Computed values

| Formula | Symmetry | System | Method | Remark | Calculated smallest direct gap [eV] | experiment |
|---|---|---|---|---|---|---|
| ordered GaSe$_{0.25}$S$_{0.75}$ | P3m1 | +1% biaxial strain in the (0001) plane | PBEsol+D3 | - | 1.099 | - |
| alpha-boron | - | -1.6% biaxial strain in the (10-10) plane | hybrid DFT (HSE06) | - | 2.358 | B (amorphous): smallest direct gap 1.38 eV (film, from spectral dependence of imaginary permittivity, optical constants) |
| roquesite (copper indium sulfide) | - | - | AM05 | doubtful: the gap is so narrow that the bands may be crossed or inverted | 0.086 | band gap 1.5 eV (tetragonal, direct) |
| GeSSe | - | 2D sheet, on the lattice of SnSSe | DFT (r2SCAN) | - | 1.013 | - |
| ordered Hf$_{0.75}$Ti$_{0.25}$S$_{2}$ | P2/m | +1.5% biaxial strain in the (001) plane, other dimensions held | optB88-vdW | - | 0.410 | - |
| H$_{4}$MgO$_{2}$BrCl | Cm | on the lattice of H4MnO2BrCl | PBE+U | - | 4.346 | - |
| Y3ScSi6N8O6 | Cm | +0.5% uniaxial strain along [100] | DFT-PBEsol | - | 2.960 | - |
| CuAu-ordered Ga$_{0.5}$Al$_{0.5}$As | - | - | HSE06@PBE | - | 1.975 | - |